crystal; system; theory; remark; CTL (-1/-2) referenced to the VBM of single-layer MoS2 [eV]; transition level below conduction band of monolayer MoS2 (-1/-2) [eV]; (-1/-2) charge transition level above the a-SiO2 VBM [eV]; EC − Et (-1/-2, a-SiO2) [eV]
S vacancy near the interface between amorphous SiO2 and monolayer MoS2, SiO2 on top; monolayer MoS2 side of interface 2, 1.5 Å in, site with 3 Mo neighbours; HSE06+D3(BJ); "one site in one model; one charge is only metastable; a nearby site is lower; the defect moves or rebonds away from this site; not converged with the cell's size; a broken-symmetry spin state; this method missed its lab check"; 2.27; -0.15; 5.05; 2.43